- ferrous disulfide, thin film exposing the (001) face, around 8 angstroms thick, outermost sulfur swapped out for selenium: DFT (PBEsol) electron affinity χ 4.42 eV
- Os [P63/mmc], (0001) surface, 13.0 Å film: r2SCAN meta-GGA E$_{vac}$ − E$_F$ 5.38 eV [measured: work function 5.6 eV (single crystal, (0001) face, clean surface, photoemission)]
- tetragonal Pb$_3$S$_2$Se [I4/mmm, no. 139], neutral selenium vacancy (V$_{Se}$), 30-atom simulation cell: DFT (PBEsol) calculated largest eigenvalue gap in the neighborhood of the Fermi level 0.235 eV, calculated E$_{gap}$ (HOMO-LUMO) 0.094 eV
- LuF3 [P-3c1], (0001) surface, 10.3 Å film: DFT (PBE) E$_{vac}$ − E$_{VBM}$ 8.81 eV